We ran learned potential, on a structure that it relaxed and DFT didn't on a (0001) slab of rhombohedral Hf$_{3}$O (No. 167) and found that its machine-learning force field (MLFF) adsorption energy ΔE$_{ads}$ of O at a geometry relaxed only with the MLFF is -3.64 eV.